| crystal | symmetry | theory | remark | heat of formation [eV per atom] | experimental value |
|---|---|---|---|---|---|
| Ag2AuMg3 | No. 123 | GGA-PBEsol | - | -0.4 | - |
| Pb5STe4 | No. 160 | MS1 | doubtful: it includes the strain energy of another functional's geometry | -0.2 | - |
| RhIrV | No. 194 | GGA-PBEsol | - | -0.4 | - |
| SnCuLi2 | No. 216 | PET-MAD-S 1.6 (machine-learned potential) | - | -0.3 | - |
| B19 VPt | Pmma | LDA | - | -0.6 | - |
| Mn2CaSb2 | No. 11 | PET-OMat-S (machine-learned potential) | doubtful: it relaxed to a cell whose proportions differ from the given one's by over 8% | -0.3 | - |
| ZrTiSi4 | Amm2 | GGA-PBEsol | - | -0.7 | - |
| ZrZn2 | P63/mmc | vdW-DF3-opt2 | - | -0.3 | ZrZn2 (Fd-3m): formation enthalpy = -148 kJ/mol (298 K) |
| LaRuIrGa2 | I-4m2 | PET-OMat-S (machine-learned potential) | - | -0.6 | - |
| Mg4Te3Se | Pmm2 | PET-OMAD-S (machine-learned potential) | - | -0.9 | - |
| Y2Cs2S3Te | No. 156 | MACE-MPA-0 (machine-learned potential) | - | -1.7 | - |
| Zr2N | No. 164 | LAK | - | -1.3 | - |
| Bi2MgCaRb2 | No. 115 | SOGGA | - | -0.6 | - |
| SnCu2Te3 | No. 44 | HSE | - | -0.3 | SnCu2Te3 (phase not stated): formation enthalpy = -0.205 eV/atom (298 K, EMF) |
| MgCd4S3Te2 | No. 160 | SevenNet-0+D3(BJ) (machine-learned potential) | - | -0.7 | - |
| Li2InGaSe4 | I-42m | r2SCAN+SOC | - | -1.0 | - |
| Mg3Ca | No. 194 | PET-OMAD-S (machine-learned potential) | - | -0.1 | - |
| MnFe2Si3 | Cmmm | r²SCAN | - | -0.2 | - |
| TiSnO3 | No. 11 | GGA-PBEsol | - | -2.4 | - |
| NaLiSn2Cl6 | R3 | PET-MAD-S 1.6 (machine-learned potential) | - | -1.5 | - |
| Zn6S5Te | P3m1 | r²SCAN | - | -0.9 | - |
| BiMgAsO4 | No. 8 | LDA | doubtful: it includes the strain energy of another functional's geometry | -1.9 | - |
| InPdZr2 | No. 123 | rev-vdW-DF2 | - | -0.5 | - |
| NaAgCdSiO4 | I-4 | GGA-PBEsol | - | -1.7 | - |